Calculated properties

Formula & Symmetry & System & Theory & Remark & Net magnetic moment [μB/atom] \\
\hline
IrCo₈ & #139 & under 12 GPa pressure & DFT-PBEsol & - & 1.4 \\
full-Heusler ZrCo₂Ga & #225 & +1% (001) biaxial strain & DFT-PBEsol & - & 0.2 \\
CrPt₂Cd & #123 & - & DFT (LDA) & - & 0.0 \\
Ta₂VSnSe₈ & #156 & - & DFT (LDA) & - & 0.1 \\
Mn2MoN & R3m & - & N12 & - & 0.3 \\
V₅Ge₃ & #193 & +1.5% (0001) biaxial strain & DFT (r2SCAN) & doubtful & 0.3 \\
BaMnOsO₆ & #149 & -1.5% (0001) biaxial strain & DFT (r2SCAN) & - & 0.6 \\
RuCo3 & P-6m2 & - & DFT (r2SCAN) & - & 1.3 \\
HfFeBC & #129 & +1.5% (001) biaxial strain & r²SCAN+SOC & not the ground state & 0.3 \\
UCo₃ & #166 & (0001)-plane biaxial strain: +4.5%, cell clamped out of plane & DFT-PBEsol & doubtful & 0.1 \\
Fe₃Co₂Ni₇ & #5 & - & DFT (r2SCAN) & - & 1.5 \\
Mn3Sn & Fm-3m & - & rVV10 & not the ground state; doubtful & 0.3 \\